Computed values

formula; space group; case; experiment; theory; remark; result
Pt; Fm-3m; (501) surface, unreconstructed, vicinal to (100); Pt (Fm-3m): work function 5.7 eV; r2SCAN+rVV10 on rescaled PBEsol geometries; not checked against measurements; work function 5.6 eV
TiSi2; Cmcm; (100) surface, C49 structure, axes a < c < b, 15.9 Å slab, relaxed in the 1×1 cell, a cut that shares one atomic plane's atoms between the two sides, with 1 Ti and 1 Si per cell outermost on one side and 1 Ti and 3 Si per cell on the other; -; r²SCAN; r2SCAN probably overstates the clean faces' magnetism; "work function (on the side cut with 1 Ti and 1 Si per cell outermost) 3.8 eV; work function (on the side cut with 1 Ti and 3 Si per cell outermost) 4.4 eV"
Ir; Fm-3m; decohesion at a (111) layer of lithium atoms substituting for iridium, lithium sheet concentration 3.91/nm², equivalent to 1 in every 4 primitive planar cells, neutral supercell, split at an interlayer distance of 2.22 Å and then relaxed, Li on the exposed face; -; r²SCAN; -; work function (of the face with Li) 5.0 eV
Ti; P63/mmc; (1 1 -2 11) facet, miscut from (0001), without reconstruction; -; LDA on rescaled PBEsol geometries; not checked against measurements; work function 4.0 eV